Relaxed structures from a DFT study of the Sb vacancy at the Al core of the 30° Shockley partial in AlSb (F-43m)

They can include metastable forms and reference structures, such as a clean host or a free molecule. Learned potentials proposed many of the starting structures, and made any amorphous part.

The defect in the perfect supercell (Al288Sb287, net moment 1 μB), relaxed in r2SCAN:
575
Lattice="22.7057 -21.4071 0 22.7057 21.4071 0 0 0 17.4789" pbc="T T T"
Sb 22.698 -18.74 -0.001
Al 25.221 -17.848 0.003
Sb 25.222 -15.172 0.007
Al 20.184 -14.271 0.001
Al 27.744 -14.283 0.015
Sb 20.189 -11.594 0.004
Sb 27.732 -11.61 0.02
Al 15.14 -10.701 0.001
Al 22.713 -10.702 0.007
Al 30.249 -10.73 0.038
Sb 30.27 -8.061 0.013
Sb 15.144 -8.025 0.003
Sb 22.732 -8.026 0.005
Al 10.09 -7.136 -0.001
Al 17.669 -7.133 0.005
Al 25.262 -7.138 0.002
Sb 10.09 -4.46 0.001
Sb 17.665 -4.457 0.006
Sb 25.241 -4.462 0.006
Al 12.614 -3.568 0.004
Al 20.19 -3.567 0.006
Sb 5.04 -0.895 -0.001
Sb 12.614 -0.891 0.006
Sb 20.186 -0.89 0.005
Sb 27.76 -0.9 0.001
Al 7.563 -0.004 0.003
Al 15.136 0.004 0.006
Al 22.71 -0.001 0.004
Sb 7.563 2.672 0.007
Sb 15.134 2.683 0.007
Sb 22.707 2.675 0
Al 10.087 3.56 0.011
Al 17.657 3.573 0.002
Al 25.231 3.565 -0.002
Sb 10.083 6.236 0.021
Al 12.596 7.136 0.006
Sb 12.6 9.825 0.036
Al 36.573 -7.151 2.094
Sb 16.369 9.839 2.15
Sb 18.818 13.39 2.094
Al 21.37 14.266 2.138
Al 21.44 -17.842 2.184
Sb 21.442 -15.166 2.187
Sb 29.005 -15.173 2.199
Al 16.4 -14.271 2.183
Al 23.965 -14.275 2.193
Sb 16.403 -11.594 2.186
Sb 23.965 -11.598 2.197
Sb 31.526 -11.61 2.215
Al 11.353 -10.703 2.183
Al 18.927 -10.701 2.189
Al 26.486 -10.71 2.206
Sb 34.062 -8.059 2.205
Sb 11.355 -8.026 2.185
Sb 18.936 -8.024 2.191
Sb 26.505 -8.034 2.198
Al 13.881 -7.135 2.189
Al 21.463 -7.136 2.192
Al 29.03 -7.143 2.216
Sb 6.301 -4.462 2.181
Sb 13.878 -4.458 2.19
Sb 21.453 -4.459 2.192
Sb 29.024 -4.473 2.186
Sb 36.568 -4.472 2.156
Al 8.826 -3.57 2.185
Al 16.402 -3.566 2.192
Al 23.978 -3.571 2.192
Al 31.561 -3.633 2.154
Al 39.087 -3.573 2.163
Sb 1.25 -0.9 2.178
Sb 8.827 -0.894 2.188
Sb 16.399 -0.888 2.192
Sb 23.973 -0.894 2.189
Sb 31.551 -0.94 2.163
Sb 39.097 -0.897 2.171
Al 3.774 -0.008 2.184
Al 11.351 -0.002 2.191
Al 18.924 0.002 2.191
Al 26.497 -0.006 2.185
Al 34.061 -0.011 2.168
Al 41.619 -0.004 2.175
Sb 3.777 2.668 2.188
Sb 11.351 2.674 2.195
Sb 18.92 2.679 2.187
Sb 26.493 2.671 2.183
Sb 34.059 2.668 2.174
Sb 41.623 2.672 2.179
Al 6.3 3.559 2.193
Al 13.871 3.575 2.191
Al 21.444 3.568 2.185
Al 29.017 3.56 2.18
Al 36.581 3.564 2.176
Sb 21.44 6.245 2.179
Sb 29.014 6.238 2.18
Sb 36.582 6.242 2.179
Sb 13.866 6.255 2.193
Al 8.821 7.124 2.208
Al 23.964 7.134 2.179
Al 31.535 7.136 2.18
Al 16.385 7.159 2.17
Sb 23.958 9.81 2.173
Sb 31.534 9.812 2.18
Al 11.343 10.679 2.231
Al 18.894 10.717 2.163
Al 26.483 10.699 2.176
Sb 26.478 13.376 2.173
Al 29.003 14.269 2.179
Sb 21.421 16.941 2.165
Al 23.949 17.83 2.173
Sb 40.355 -4.462 4.346
Al 35.326 -3.572 4.347
Sb 20.165 9.82 4.347
Sb 15.119 13.382 4.303
Sb 22.664 13.381 4.326
Al 17.641 14.269 4.33
Al 25.198 14.266 4.347
Sb 22.702 -18.734 4.369
Al 25.225 -17.843 4.373
Sb 17.661 -15.162 4.368
Sb 25.226 -15.167 4.378
Al 20.184 -14.27 4.373
Al 27.748 -14.277 4.384
Sb 12.617 -11.594 4.367
Sb 20.186 -11.594 4.377
Sb 27.749 -11.602 4.389
Al 15.142 -10.701 4.371
Al 22.71 -10.704 4.383
Al 30.271 -10.714 4.399
Sb 15.149 -8.025 4.375
Sb 22.721 -8.027 4.382
Sb 30.276 -8.039 4.404
Al 10.087 -7.136 4.369
Al 17.677 -7.133 4.38
Al 25.247 -7.138 4.389
Al 32.79 -7.143 4.394
Sb 10.089 -4.46 4.371
Sb 17.667 -4.455 4.379
Sb 25.242 -4.463 4.378
Sb 32.806 -4.472 4.365
Al 5.035 -3.573 4.364
Al 12.614 -3.568 4.374
Al 20.193 -3.568 4.379
Al 27.766 -3.576 4.377
Sb 5.039 -0.897 4.368
Sb 12.613 -0.891 4.377
Sb 20.187 -0.891 4.377
Sb 27.761 -0.901 4.37
Sb 35.321 -0.896 4.354
Sb 42.883 -0.894 4.36
Al 7.563 -0.006 4.373
Al 15.136 0.005 4.376
Al 22.712 -0.003 4.376
Al 30.29 -0.028 4.354
Al 37.842 0 4.357
Sb 7.564 2.67 4.378
Sb 15.133 2.683 4.377
Sb 22.706 2.675 4.371
Sb 30.282 2.654 4.358
Sb 37.843 2.676 4.362
Al 10.087 3.562 4.381
Al 17.655 3.578 4.367
Al 25.231 3.563 4.37
Al 32.8 3.563 4.36
Al 40.365 3.568 4.365
Sb 10.088 6.236 4.388
Sb 25.226 6.24 4.366
Sb 32.798 6.241 4.362
Sb 17.648 6.257 4.356
Al 12.61 7.13 4.389
Al 20.173 7.143 4.359
Al 27.75 7.129 4.365
Al 35.321 7.136 4.364
Sb 12.615 9.802 4.405
Sb 27.746 9.807 4.363
Al 15.132 10.709 4.356
Al 22.69 10.706 4.353
Al 30.269 10.703 4.364
Sb 30.267 13.379 4.365
Sb 25.216 16.943 4.358
Al 20.171 17.837 4.354
Al 22.7 21.404 4.364
Al 36.582 -7.131 6.5
Sb 36.583 -4.457 6.533
Al 39.105 -3.566 6.534
Sb 1.258 -0.893 6.549
Sb 39.104 -0.89 6.542
Al 34.065 0 6.541
Al 41.626 0.002 6.545
Sb 34.061 2.676 6.545
Sb 41.627 2.678 6.55
Al 29.021 3.549 6.548
Al 36.584 3.571 6.547
Sb 21.434 6.25 6.548
Sb 29.015 6.23 6.547
Al 23.96 7.137 6.547
Al 31.535 7.135 6.546
Sb 16.394 9.813 6.54
Sb 23.953 9.814 6.542
Sb 31.533 9.812 6.548
Al 18.916 10.706 6.54
Al 26.479 10.701 6.545
Sb 18.916 13.381 6.516
Sb 26.465 13.378 6.538
Al 21.436 14.271 6.53
Al 28.994 14.269 6.546
Sb 21.437 16.947 6.538
Al 23.96 17.837 6.545
Al 21.444 -17.838 6.554
Sb 21.446 -15.161 6.558
Sb 29.012 -15.166 6.567
Al 16.402 -14.267 6.554
Al 23.969 -14.27 6.563
Sb 16.405 -11.591 6.557
Sb 23.973 -11.594 6.568
Sb 31.538 -11.599 6.579
Al 11.352 -10.703 6.551
Al 18.93 -10.699 6.563
Al 26.497 -10.706 6.576
Sb 11.353 -8.026 6.553
Sb 18.946 -8.022 6.567
Sb 26.508 -8.03 6.579
Sb 34.064 -8.029 6.581
Al 13.879 -7.134 6.557
Al 21.478 -7.135 6.579
Al 29.029 -7.139 6.597
Sb 6.299 -4.462 6.551
Sb 13.878 -4.457 6.559
Sb 21.459 -4.459 6.566
Sb 29.026 -4.465 6.566
Al 8.824 -3.571 6.555
Al 16.401 -3.561 6.562
Al 23.986 -3.574 6.568
Al 31.547 -3.575 6.554
Sb 8.826 -0.894 6.559
Sb 16.397 -0.882 6.564
Sb 23.978 -0.897 6.561
Sb 31.545 -0.9 6.551
Al 3.78 -0.002 6.554
Al 11.349 -0.001 6.562
Al 18.922 0.007 6.559
Al 26.503 -0.011 6.561
Sb 3.782 2.674 6.558
Sb 11.35 2.674 6.566
Sb 18.916 2.684 6.555
Sb 26.495 2.667 6.554
Al 6.305 3.566 6.562
Al 13.872 3.569 6.567
Al 21.441 3.573 6.554
Sb 13.873 6.244 6.573
Sb 36.584 6.247 6.55
Al 8.829 7.133 6.572
Al 16.395 7.139 6.55
Al 11.353 10.704 6.584
Sb 22.707 -18.729 8.739
Al 25.23 -17.837 8.743
Sb 17.666 -15.157 8.739
Sb 25.233 -15.161 8.747
Al 20.19 -14.265 8.744
Sb 12.616 -11.592 8.737
Sb 20.196 -11.588 8.748
Al 15.14 -10.7 8.741
Sb 15.144 -8.024 8.742
Al 10.085 -7.136 8.737
Al 17.67 -7.132 8.746
Sb 10.088 -4.46 8.74
Sb 17.666 -4.455 8.746
Sb 32.815 -4.46 8.738
Sb 40.365 -4.455 8.719
Al 5.038 -3.57 8.736
Al 12.613 -3.567 8.744
Al 20.192 -3.564 8.747
Al 35.335 -3.563 8.726
Sb 5.041 -0.893 8.74
Sb 12.613 -0.89 8.747
Sb 20.186 -0.888 8.743
Sb 27.766 -0.905 8.749
Sb 35.326 -0.887 8.725
Sb 42.889 -0.889 8.729
Al 0 0.002 8.735
Al 7.565 -0.001 8.744
Al 22.712 0 8.743
Al 30.29 -0.019 8.748
Al 37.847 0.007 8.727
Sb 7.567 2.676 8.748
Sb 22.706 2.677 8.738
Sb 30.282 2.661 8.738
Sb 37.847 2.683 8.731
Al 17.656 3.575 8.744
Al 25.231 3.565 8.736
Al 32.798 3.573 8.728
Al 40.37 3.574 8.735
Sb 25.225 6.243 8.732
Sb 32.797 6.248 8.731
Sb 17.65 6.251 8.741
Al 20.175 7.141 8.737
Al 27.751 7.129 8.731
Al 35.321 7.139 8.734
Sb 20.169 9.817 8.733
Sb 27.745 9.807 8.729
Al 15.138 10.709 8.725
Al 22.694 10.705 8.731
Al 30.269 10.703 8.733
Sb 15.156 13.382 8.668
Sb 22.684 13.381 8.728
Sb 30.264 13.379 8.732
Al 17.668 14.277 8.704
Al 25.211 14.268 8.731
Sb 25.22 16.945 8.732
Al 20.18 17.842 8.725
Al 27.755 -14.268 8.752
Sb 27.763 -11.592 8.76
Al 22.722 -10.697 8.756
Al 30.288 -10.703 8.768
Sb 22.757 -8.021 8.768
Sb 30.304 -8.028 8.782
Al 25.298 -7.139 8.794
Al 32.819 -7.13 8.789
Sb 25.251 -4.464 8.757
Al 27.778 -3.583 8.763
Al 15.133 0.011 8.752
Sb 15.129 2.691 8.759
Al 10.088 3.57 8.751
Sb 10.091 6.246 8.757
Al 12.611 7.145 8.757
Sb 12.616 9.819 8.768
Al 36.614 -7.143 10.849
Al 21.449 -17.832 10.924
Sb 21.455 -15.155 10.928
Sb 29.018 -15.158 10.936
Al 16.403 -14.266 10.923
Al 23.979 -14.261 10.933
Sb 16.404 -11.59 10.926
Sb 23.99 -11.584 10.939
Al 11.352 -10.702 10.921
Al 18.928 -10.698 10.93
Al 26.517 -10.689 10.95
Al 34.067 -10.671 10.949
Sb 11.351 -8.026 10.922
Sb 18.936 -8.022 10.931
Al 13.877 -7.134 10.926
Al 21.464 -7.133 10.936
Sb 6.302 -4.461 10.921
Sb 13.877 -4.458 10.928
Sb 21.456 -4.457 10.932
Sb 36.584 -4.457 10.91
Al 8.826 -3.568 10.925
Al 16.401 -3.564 10.93
Al 23.981 -3.568 10.936
Al 31.575 -3.607 10.948
Al 39.098 -3.561 10.9
Sb 1.257 -0.892 10.921
Sb 8.828 -0.891 10.929
Sb 16.399 -0.887 10.932
Sb 23.974 -0.892 10.929
Sb 31.557 -0.92 10.934
Sb 39.108 -0.884 10.909
Al 3.78 0.001 10.925
Al 11.351 0.004 10.932
Al 18.923 0.004 10.929
Al 26.499 -0.004 10.928
Al 34.062 0.016 10.904
Al 41.629 0.006 10.914
Sb 3.784 2.678 10.928
Sb 11.35 2.682 10.936
Sb 18.92 2.68 10.927
Sb 26.493 2.672 10.922
Sb 34.06 2.689 10.911
Sb 41.632 2.683 10.92
Al 6.307 3.572 10.932
Al 13.865 3.596 10.946
Al 21.444 3.569 10.924
Al 29.018 3.561 10.921
Al 36.585 3.574 10.916
Sb 21.44 6.246 10.92
Sb 29.013 6.239 10.918
Sb 36.585 6.25 10.919
Al 8.831 7.149 10.939
Al 16.389 7.148 10.928
Al 23.964 7.135 10.918
Al 31.535 7.136 10.917
Sb 16.378 9.823 10.924
Sb 23.959 9.812 10.915
Sb 31.533 9.813 10.918
Al 18.904 10.71 10.919
Al 26.484 10.7 10.916
Sb 18.883 13.385 10.916
Sb 26.478 13.377 10.916
Al 21.415 14.27 10.916
Al 29.003 14.27 10.919
Sb 21.434 16.947 10.913
Al 23.959 17.837 10.917
Sb 31.55 -11.584 10.954
Sb 26.612 -8.015 10.983
Sb 34.099 -8.005 10.985
Sb 29.05 -4.475 10.951
Sb 13.857 6.283 10.962
Al 29.188 -7.148 11.053
Al 22.702 -21.405 13.105
Sb 22.709 -18.726 13.109
Al 25.233 -17.83 13.113
Sb 17.667 -15.155 13.108
Sb 25.245 -15.15 13.117
Al 20.189 -14.265 13.112
Al 27.77 -14.249 13.121
Sb 12.616 -11.592 13.106
Sb 20.192 -11.589 13.114
Sb 27.793 -11.567 13.129
Al 15.14 -10.7 13.11
Al 22.717 -10.698 13.118
Al 30.316 -10.64 13.138
Sb 15.143 -8.024 13.111
Sb 22.734 -8.023 13.118
Al 10.088 -7.136 13.108
Al 17.669 -7.133 13.115
Al 25.265 -7.138 13.122
Sb 10.09 -4.46 13.11
Sb 17.665 -4.456 13.115
Sb 25.247 -4.461 13.119
Sb 32.862 -4.504 13.132
Sb 40.352 -4.456 13.087
Al 5.039 -3.569 13.106
Al 12.614 -3.567 13.113
Al 20.19 -3.566 13.116
Al 27.773 -3.574 13.122
Al 35.328 -3.505 13.087
Sb 5.043 -0.892 13.109
Sb 12.614 -0.89 13.115
Sb 20.186 -0.889 13.114
Sb 27.762 -0.897 13.113
Sb 42.883 -0.891 13.101
Sb 35.33 -0.844 13.086
Al 7.566 0.002 13.113
Al 15.136 0.006 13.116
Al 22.71 0 13.113
Al 30.288 -0.013 13.109
Al 37.854 0.017 13.094
Sb 7.569 2.68 13.117
Sb 15.134 2.684 13.118
Sb 22.707 2.677 13.109
Sb 30.281 2.666 13.105
Sb 37.85 2.69 13.101
Al 10.091 3.575 13.121
Al 17.658 3.575 13.113
Al 25.231 3.565 13.107
Al 32.799 3.57 13.101
Al 40.372 3.577 13.104
Sb 25.227 6.242 13.103
Sb 32.798 6.246 13.103
Sb 10.088 6.256 13.126
Sb 17.653 6.251 13.109
Al 20.177 7.139 13.105
Al 27.751 7.131 13.103
Al 35.321 7.138 13.105
Sb 20.17 9.814 13.1
Sb 27.748 9.808 13.102
Al 15.117 10.737 13.104
Al 22.695 10.703 13.1
Al 30.271 10.703 13.104
Sb 15.06 13.403 13.09
Sb 22.682 13.379 13.099
Sb 30.269 13.379 13.104
Al 17.602 14.28 13.104
Al 25.211 14.268 13.101
Sb 25.221 16.945 13.102
Al 20.171 17.84 13.096
Sb 30.623 -7.978 13.236
Al 12.59 7.196 13.156
Sb 12.571 9.908 13.19
Al 33.38 -7.157 13.472
Al 35.974 -7.159 14.962
Sb 36.527 -4.505 15.243
Al 21.439 -17.844 15.293
Sb 21.446 -15.165 15.296
Sb 29.016 -15.155 15.308
Al 16.401 -14.268 15.293
Al 23.97 -14.271 15.3
Sb 16.403 -11.591 15.295
Sb 23.977 -11.594 15.302
Sb 31.52 -11.583 15.329
Al 11.353 -10.703 15.292
Al 18.927 -10.7 15.298
Al 26.502 -10.7 15.303
Sb 11.354 -8.026 15.293
Sb 18.935 -8.023 15.299
Sb 26.544 -8.026 15.298
Al 29.086 -7.152 15.273
Al 13.879 -7.134 15.296
Al 21.463 -7.134 15.301
Sb 6.302 -4.462 15.291
Sb 13.878 -4.458 15.298
Sb 21.453 -4.458 15.301
Sb 29.039 -4.473 15.301
Al 8.826 -3.569 15.295
Al 16.401 -3.565 15.3
Al 23.978 -3.569 15.299
Al 31.566 -3.59 15.278
Al 39.061 -3.606 15.265
Sb 1.256 -0.894 15.289
Sb 8.827 -0.893 15.297
Sb 16.399 -0.887 15.3
Sb 23.973 -0.893 15.298
Sb 31.55 -0.91 15.293
Sb 39.082 -0.918 15.277
Al 3.779 0 15.293
Al 11.351 0 15.3
Al 18.923 0.003 15.299
Al 26.497 -0.004 15.296
Al 34.063 0.006 15.281
Al 41.607 -0.015 15.284
Sb 3.784 2.677 15.297
Sb 11.35 2.677 15.304
Sb 18.92 2.679 15.296
Sb 26.493 2.672 15.292
Sb 34.06 2.681 15.287
Sb 41.621 2.666 15.289
Al 6.307 3.572 15.301
Al 13.87 3.576 15.302
Al 21.444 3.569 15.294
Al 29.018 3.56 15.29
Al 36.583 3.571 15.287
Sb 21.44 6.245 15.29
Sb 29.014 6.238 15.288
Sb 36.584 6.248 15.29
Sb 13.869 6.257 15.306
Al 8.839 7.135 15.316
Al 23.964 7.134 15.288
Al 31.536 7.136 15.288
Al 16.392 7.151 15.293
Sb 16.374 9.825 15.286
Sb 23.96 9.81 15.285
Sb 31.535 9.812 15.289
Al 18.9 10.706 15.281
Al 26.484 10.7 15.287
Sb 18.876 13.381 15.273
Sb 26.478 13.377 15.286
Al 21.408 14.27 15.282
Al 29.004 14.269 15.289
Sb 21.43 16.945 15.28
Al 23.955 17.836 15.286
Al 33.999 -10.615 15.407
Sb 14.859 13.428 17.225
Sb 32.829 -4.573 17.427
Sb 40.326 -4.475 17.45
Al 35.321 -3.589 17.439
Al 15.1 10.768 17.448
Al 17.468 14.258 17.377
Sb 17.661 -15.165 17.476
Sb 12.616 -11.593 17.477
Al 32.812 -7.279 17.468
Al 5.037 -3.572 17.475
Al 27.766 -3.577 17.477
Sb 35.313 -0.909 17.461
Sb 42.872 -0.905 17.467
Al 30.285 -0.014 17.473
Al 37.835 -0.011 17.463
Sb 30.28 2.665 17.475
Sb 37.84 2.668 17.469
Al 32.798 3.569 17.472
Al 40.362 3.564 17.473
Sb 25.227 6.241 17.474
Sb 32.797 6.245 17.474
Sb 17.653 6.25 17.475
Al 20.177 7.14 17.473
Al 27.752 7.131 17.473
Al 35.321 7.137 17.475
Sb 20.167 9.815 17.466
Sb 27.748 9.808 17.471
Al 22.692 10.701 17.467
Al 30.271 10.702 17.474
Sb 22.681 13.377 17.46
Sb 30.27 13.379 17.474
Al 25.209 14.267 17.469
Sb 25.218 16.943 17.47
Al 20.152 17.823 17.46
Al 22.691 21.397 17.473
